First-principles data

- Mo3Si (Pm-3n), interstitial N, under 1 bar each of NH3 and H2, if no compound forms: r2SCAN+rVV10 on rescaled r2SCAN geometries (remark: not checked against measurements) base-10 logarithm of the solid solubility of nitrogen at 100 °C in atoms per matrix atom -37.8, base-10 logarithm of the solid solubility of nitrogen at 400 °C in atoms per matrix atom -20.1, base-10 logarithm of the solid solubility of nitrogen at 800 °C in atoms per matrix atom -11.7